Computed values

PBEsol predicts that the Sr$_{2}$Ir$_{2}$CuSi$_{3}$(010) surface [Amm2] (4.2 Å film) has a computed band gap E$_{g}$ of 0.00 eV.
PBEsol gives the Y$_{2}$ScIn$_{2}$(100) surface [P4/mbm] (7.8 Å film) a computed band gap E$_{g}$ of 0.00 eV.
HSEsol predicts that NbV$_{4}$Mn$_{5}$ [P4/mmm] has a computed band gap E$_{g}$ of 0.00 eV.
HSE12s gives the WNi$_{3}$Zn$_{2}$(110) surface [P4/mmm] (7.5 Å film) a computed band gap E$_{g}$ of 0.00 eV.
r²SCAN gives a (010) film of NbMo4 (about 9 Å thick ({110} on the underlying cubic axes), with W for the outermost Mo) a computed band gap E$_{g}$ of 0.00 eV.
r2SCAN+D3(BJ) predicts that Nb$_{2}$S [P4/nmm] has a computed band gap E$_{g}$ of 0.00 eV.
HISS gives the Cr$_{2}$Ta$_{2}$C$_{3}$(110) surface [C2/m] (8.6 Å film) a computed band gap E$_{g}$ of 0.00 eV.
LDA+U gives TbB$_{2}$ [P6/mmm] a computed band gap E$_{g}$ of 0.00 eV.
PBEsol predicts that Cs2WOBrCl4 [I4mm] has a computed band gap E$_{g}$ of 0.00 eV.
HSEsol predicts that the B$_{5}$N$_{4}$P(100) surface [I$\bar{4}$] (12.1 Å film) has a computed band gap E$_{g}$ of 1.55 eV.
LDA gives WRuNi$_{2}$ [I$\bar{4}$m2] a computed band gap E$_{g}$ of 0.00 eV.
MS0 gives the Sc$_{2}$GaTe(010) surface [Cmcm] (11.0 Å film) a computed band gap E$_{g}$ of 0.00 eV.
HSE06 predicts that the V$_{4}$Pt$_{5}$Au(110) surface [P4/mmm] (5.7 Å film) has a computed band gap E$_{g}$ of 0.00 eV.
HSE06 predicts that the InGa$_{4}$PAs$_{4}$(010) surface [Imm2] (8.1 Å film) has a computed band gap E$_{g}$ of 1.61 eV.
HSE12 gives the CrCoP(010) surface [Pnma] (3.5 Å film) a computed band gap E$_{g}$ of 0.00 eV.
HSE06 predicts that the Au$_{3}$Ag$_{8}$(100) surface [C2/m] (4.4 Å film) has a computed band gap E$_{g}$ of 0.00 eV.